DFT results

## aminated monoclinic HfO2(001) with surface densities of 3.8 bridging NH2/nm² and 3.8 bridging OH/nm², band of the wag of NH2 bonded to two Hf (mixed with the twist of NH2 bonded to two Hf; 2 modes per cell) at the reacting site before the step N-H* + MoO2Cl2 → N-MoO2Cl* + HCl, 1.1 nm² cell
rev-vdW-DF2 results
remark: not checked against measurements
IR band intensity per simulation cell (electric field along the surface normal): 2.0 km/mol